Simulation summary

Al2BiIn3P4 [R3m, rhombohedral] / PBEsol (remark: without LO-TO splitting) / highest zone-center phonon frequency: 424 cm⁻¹
GeLa2MoO8 [I-4, tetragonal], biaxial ε∥ = +2.4%, (001) plane / HSE06 / computed band gap: 3.91 eV
Lu6AlGaN2 [Fm-3m] / optB88-vdW / volume: 19.5 Å³ per atom
Ta-Ni compound TaNi [P4/nmm, tetragonal], biaxial ε∥ = +1.5%, (001) plane / r2SCAN / lattice constant a: 3.187 Å / lattice constant c: 5.696 Å / density: 13.76 g/cm³ / mean distance to the nearest neighbour: 2.586 Å / shortest distance from Ni to its first shell of neighbours: 2.586 Å / longest distance from Ni to its first shell of neighbours: 2.622 Å
ordered AgGaSe0.5Te1.5 [C2, monoclinic] / HSEsol / computed band gap: 1.22 eV
In4PbS3 (indium lead sulfide) [I4/mmm, tetragonal] / N12 / formation energy: -0.11 eV per atom
ordered CuIn0.5Al0.5Te0.5Se1.5 [P1, triclinic] / PBEsol / elastic Debye temperature: 245.7 K
CaMgTl2I6 (calcium magnesium thallium iodide) [Pm, monoclinic] / r2SCAN+rVV10 / volume: 38.8 Å³ per atom
WH (tungsten hydride) [P63/mmc, hexagonal], biaxial ε∥ = -1.5%, (0001) plane / HSE06 / density of states within about 0.2 eV of the Fermi level: 0.264 states/eV per atom / mean Fermi velocity: 5.068 10⁵ m/s / energy relative to the unstrained cell: 7.609 meV/atom / mean in-plane stress, positive in tension: -10.07 GPa
LuNbGe4 (lutetium niobium germanide) [Amm2, orthorhombic], with the lattice vectors of LuHfGe4 / HSE06 / computed band gap: 0.00 eV
Pb3SnO6 (lead tin oxide) [R-3, rhombohedral], +1% [11-20] uniaxial strain / PBEsol / lowest optical phonon at the zone centre (negative if imaginary): 68.57 cm⁻¹ / mean electronic relative permittivity: 7.648 / long-wavelength refractive index (mean over directions): 2.765
Heusler Cu2InSc, biaxial ε∥ = -1%, (001) plane / HSE06 / density of states within about 0.2 eV of the Fermi level: 0.281 states/eV per atom / mean Fermi velocity: 7.362 10⁵ m/s / energy relative to the unstrained cell: 1.337 meV/atom / mean in-plane stress, positive in tension: -1.259 GPa
BiCsSTe [R3m, rhombohedral] / PBEsol0+SOC (remark: without LO-TO splitting) / highest zone-center phonon frequency: 209 cm⁻¹
ordered Ti2Mo0.5W0.5Al3 [C2/m, monoclinic] / r2SCAN / lattice constant a: 8.102 Å / lattice constant b: 8.408 Å / lattice constant c: 5.860 Å / density: 5.613 g/cm³ / mean distance to the nearest neighbour: 2.702 Å / β of the conventional cell: 110.2 °
rhombohedral perovskite KNbO3, biaxial ε∥ = -2%, (0001) plane / LDA / mean electronic relative permittivity: 5.500 / long-wavelength refractive index (mean over directions): 2.345 / birefringence (extraordinary less ordinary index): -0.063 [experimental value: unstrained KNbO3 (Amm2): electronic permittivity 4.5 (single crystal, at 1060 nm, square of refractive index at 1.06 um), refractive index 2.33 (at 633 nm); unstrained KNbO3 (orthorhombic, Amm2): size of the birefringence 0.1789 (single crystal, at 532 nm)]
Nb-Sn compound Nb2Sn [Fmmm, orthorhombic] / AM05 / density of states within about 0.4 eV of the Fermi level: 0.545 states/eV per atom
TiTaW2 [F-43m] / EAM (force field) / shear modulus (Hill average): 93.62 GPa / Young's modulus (Hill average): 243.7 GPa / elastic constant C11: 294.0 GPa / elastic constant C12: 159.7 GPa / elastic constant C44: 117.0 GPa / Poisson's ratio (Hill average): 0.301
Cr3N [P6322] / HSE06 / formation energy: 0.63 eV per atom
O4Pb2Si [I4/mmm, tetragonal] / MACE-MPA-0 (machine-learned potential) / lowest optical phonon at the zone centre (negative if imaginary): -59.35 cm⁻¹
YGaN2 (yttrium gallium nitride) [R3m, rhombohedral] / r2SCAN+SOC / computed smallest direct gap: 1.707 eV
LuScIn2N4 (lutetium scandium indium nitride) [Cmmm, orthorhombic] / HSE06 (remark: without LO-TO splitting) / highest zone-center phonon frequency: 614 cm⁻¹
CSiVW [Pmm2, orthorhombic] / r2SCAN / formation energy: -0.08 eV per atom
W-Co compound WCo [P4/mmm, tetragonal] / r2SCAN / volume: 12.9 Å³ per atom
BeHgCd2S4 (beryllium mercury cadmium sulfide) [R3m, rhombohedral] / SevenNet-l3i5 (machine-learned potential) / bulk modulus: 56 GPa
O6Se2Sn [P21/c, monoclinic], (100) biaxial strain, ε∥ = +2.4%, ε⊥ = 0 / r2SCAN / energy relative to the unstrained cell: 5.597 meV/atom / mean in-plane stress, positive in tension: 2.369 GPa
Hf3S2Se3Te [P1, triclinic] / r2SCAN+D3(BJ) (remark: doubtful) / mean electron effective mass: 0.50 electron masses
AuO4P [C2/c, monoclinic] / r2SCAN / lattice constant a: 7.725 Å / lattice constant c: 7.726 Å / density: 5.700 g/cm³ / mean distance to the nearest neighbour: 1.618 Å / β of the conventional cell: 97.78 ° / mean distance from P to its 4 nearest neighbours: 1.545 Å
Ti-Ir-Cd-Al compound TiIrCdAl [F-43m, cubic] / PET-MAD-S 1.6 (machine-learned potential) / volume: 15.8 Å³ per atom
Ag2GeTe4Zn [I-4, tetragonal], under +2.4% shear between [100] and [001] / HSE06 / computed band gap: 0.85 eV
GeSi3C3Sn [Cm] / r2SCAN / mean distance from Si to its 3 nearest neighbours: 1.956 Å
ZrSnO4 [Cmmm] / PET-OMAD-S (machine-learned potential) / mean lattice thermal conductivity at 300 K: 25.50 W/(m K) / mean lattice thermal conductivity at 300 K with a single isotope of each element: 26.20 W/(m K)
Ti-Cu-Ag compound Ti2CuAg3 [P-6m2, hexagonal], biaxial ε∥ = +1.5%, (11-20) plane / optB88-vdW / density of states within about 0.2 eV of the Fermi level: 0.840 states/eV per atom / energy relative to the unstrained cell: 3.606 meV/atom / mean in-plane stress, positive in tension: 2.432 GPa